DFT results

Q: What does r2SCAN meta-GGA give for LiTa$_{3}$S$_{6}$ (P6$_{3}$22, #182)?
A: The net magnetization is 0.0 μ_B/atom.